Computed values

Formula; Symmetry; Functional; Result
YO2; P-1, no. 2; r²SCAN shifted to the HSE06 gap; "calculated onset energy in excess of the band gap Eg 0.21 eV; absorption threshold for vertical transitions at α = 10 μm⁻¹ 2.70 eV; direct optical absorption coefficient α at λ = 589 nm 0.00 per μm; ideal solar cell efficiency η (thickness L = 0.5 μm, direct absorption) 8.9 %"
CoC4O4·6H2O; P21/c; r²SCAN+U+rVV10 shifted to the HSE06 gap; "long-wavelength refractive index 1.64; clamped-ion dielectric permittivity ε(∞) 2.70; n at 589 nm 1.67; static electronic birefringence 0.221; birefringence at 589 nm 0.247; Abbe number 32"